* amorphous SiO$_{2}$ with 4.1 OH/nm², reaction [C8H17O3P]H* + Hf(NMe2)4 → [C8H17O3P]Hf(NMe2)3* + HNMe2 (Hf(NMe2)4 = tetrakis(dimethylamido)hafnium) at a full inhibitor layer of octylphosphonic acid (bound by OctPO3H2 + OH* → PC8H18O3* + H2O; 4.1 per nm²), less one molecule per cell,, 1.45 nm² surface unit cell: rev-vdW-DF2//r²SCAN+rVV10 (remark: not checked against measurements; a higher saddle may lie on the way; an unconfirmed saddle; one patch of a glass that a learned potential made; the reference layer relaxed to a lower form; the slab has a lower form) transition-state energy relative to the separated reactants -0.28 eV, E$_{a}$ from the adsorbed state 0.44 eV
* pristine amorphous HfO$_{2}$, reaction [C2H6N]* + Ru(tmm)(CO)3 → [C2H6N]Ru(tmm)(CO)2* + CO (Ru(tmm)(CO)3 = tricarbonyl(trimethylenemethane)ruthenium) at a full inhibitor layer of (dimethylamino)trimethylsilane (bound by SiMe3(NMe2) → SiC3H9* + C2H6N*; 0.8 per nm²), 1.19 nm² surface unit cell: r²SCAN+rVV10 (remark: not checked against measurements; an unconfirmed saddle; one patch of a glass that a learned potential made) transition-state energy relative to the separated reactants 1.31 eV, E$_{a}$ from the adsorbed state 2.34 eV
* bare Cu(111) slab, reaction [C3H4F3S]* + HfCl4 → Cl* + [C3H4F3S]HfCl3 at a full inhibitor layer of CF3C2H4SH (bound by CF3C2H4SH → C3H4SF3* + ½ H2; 6.1 per nm²), less one molecule per cell,, 1.48 nm² surface unit cell: rev-vdW-DF2//r²SCAN+rVV10 (remark: not checked against measurements; from a constrained structure, not a true saddle; the reference layer relaxed to a lower form) transition-state energy relative to the separated reactants 1.97 eV, E$_{a}$ from the adsorbed state 2.32 eV
* bare Mo(110), reaction Mo(MeCp)(CO)2(NO) → O* + C8H7MoNO2* (Mo(MeCp)(CO)2(NO) = dicarbonyl(methylcyclopentadienyl)(nitrosyl)molybdenum) at a full inhibitor layer of aniline (bound by aniline → C6H6N* + ½ H2; 2.6 per nm²), less one molecule per cell,, 1.54 nm² cell: optB88-vdW//r²SCAN+rVV10 (remark: not checked against measurements) transition-state energy relative to the separated reactants -5.59 eV, E$_{a}$ from the adsorbed state 0.01 eV, E$_{TS}$(inhibited) − E$_{TS}$(uninhibited), each at its best site 0.39 eV, energy of the adsorbed products relative to the separated reactants -8.95 eV
* bare Ru(0001) slab, reaction Ru(EtCp)2 → C14H17Ru* + H* (by C-H scission; Ru(EtCp)2 = bis(ethylcyclopentadienyl)ruthenium) at a full inhibitor layer of butylsilane (bound by SiH3(nBu) → SiC4H10* + H2; 6.3 per nm²), less one molecule per cell,, 1.57 nm² surface unit cell: r²SCAN+rVV10 (remark: not checked against measurements; from a constrained structure, not a true saddle; the reference layer relaxed to a lower form) transition-state energy relative to the separated reactants 4.21 eV, E$_{a}$ from the adsorbed state 4.86 eV, E$_{TS}$(inhibited) − E$_{TS}$(uninhibited), each at its best site 6.51 eV
* bare W(110) slab, reaction Hf(MeCp)2Me2 → C14H19Hf* + H* (by C-H scission; Hf(MeCp)2Me2 = dimethylbis(methylcyclopentadienyl)hafnium) at a full inhibitor layer of acetylacetone (enol) (bound by Hacac → C5H7O2* + ½ H2; 2.7 per nm²), 1.48 nm² surface unit cell: r²SCAN+rVV10 (remark: not checked against measurements) transition-state energy relative to the separated reactants 1.49 eV, E$_{a}$ from the adsorbed state 2.19 eV, E$_{TS}$(inhibited) − E$_{TS}$(uninhibited), each at its best site 4.08 eV
* TiN (100), bare, reaction RuO4 → RuO3* + O* at a full inhibitor layer of 1-octanethiol (bound by OctSH → C8H17S* + ½ H2; 5.6 per nm²), less one molecule per cell,, 1.78 nm² surface unit cell: r²SCAN+rVV10 (remark: not checked against measurements; from a constrained structure, not a true saddle; the reference layer relaxed to a lower form) transition-state energy relative to the separated reactants -4.85 eV, E$_{a}$ from the adsorbed state 0.96 eV, E$_{TS}$(inhibited) − E$_{TS}$(uninhibited), each at its best site 2.14 eV
* wz-CoO(0001) with 5.7 bridging OH nm⁻², as a model of the native oxide on cobalt, reaction O-H* + HfCp(NMe2)3 → O-Hf(NMe2)3* + CpH (HfCp(NMe2)3 = (cyclopentadienyl)tris(dimethylamido)hafnium), 1.40 nm² surface unit cell: HSE06-D3(BJ)//r²SCAN+rVV10 (remark: r2SCAN+rVV10 missed its lab check on barriers; a higher saddle may lie on the way; a lower path may exist) transition-state energy relative to the separated reactants -0.73 eV
* amorphous Al$_{2}$O$_{3}$ with 7.2 OH/nm², reaction O-H* + MoO2Cl2 → O-MoO2Cl* + HCl at a full inhibitor layer of pinacolborane (bound by HBpin + H* → BC6H12O2* + H2; 2.7 per nm²), 1.11 nm² surface unit cell: HSE06-D3(BJ)//r²SCAN+rVV10 (remark: not checked against measurements; from a constrained structure, not a true saddle; one patch of a glass that a learned potential made; the slab has a lower form) transition-state energy relative to the separated reactants 0.36 eV, E$_{a}$ from the adsorbed state 1.08 eV
* a-Si$_{3}$N$_{4}$ surface bearing 4.3 NH$_{2}$ groups and 4.3 NH groups per nm², reaction [C9H21NO3Si]H* + Ru(EtCp)2 → [C9H21NO3Si]Ru(EtCp)* + EtCpH (Ru(EtCp)2 = bis(ethylcyclopentadienyl)ruthenium) at a full inhibitor layer of (3-aminopropyl)triethoxysilane (bound by APTES → SiC9H22NO3* + H*; 1.7 per nm²), 1.16 nm² surface unit cell: ωB97M-V//r²SCAN+rVV10 (remark: not checked against measurements; a spectator ligand has slipped on or left its metal; an unconfirmed saddle; its edge-sharing tetrahedra may be unusually reactive; one patch of a glass that a learned potential made; the reference layer relaxed to a lower form; the slab has a lower form) transition-state energy relative to the separated reactants 3.24 eV, E$_{a}$ from the adsorbed state 4.34 eV
* bare Rh(111) slab, reaction Hf(NMe2)4 → C8H23HfN4* + H* (by C-H scission; Hf(NMe2)4 = tetrakis(dimethylamido)hafnium) at a full inhibitor layer of aniline (bound by aniline → C6H6N* + ½ H2; 3.0 per nm²), 0.99 nm² surface unit cell: r²SCAN+rVV10 (remark: not checked against measurements; r2SCAN+rVV10's magnetism here may be an artefact) transition-state energy relative to the separated reactants -0.04 eV, E$_{a}$ from the adsorbed state 1.08 eV, E$_{TS}$(inhibited) − E$_{TS}$(uninhibited), each at its best site 3.60 eV
* hydroxylated (0001) face of hexagonal wurtzite ZnO with OH in bridging positions at 5.6 groups per nm², reaction O-[C3H9Si]* + HfCl4 → O-HfCl3* + [C3H9Si]Cl at a full inhibitor layer of (dimethylamino)trimethylsilane (bound by SiMe3(NMe2) + H* → SiC3H9* + C2H7N; 2.8 per nm²), 1.44 nm² surface unit cell: optB88-vdW//r²SCAN+rVV10 (remark: not checked against measurements; the polar slab has an unscreened field; the top may be a constrained point on the way into the layer) transition-state energy relative to the separated reactants 0.22 eV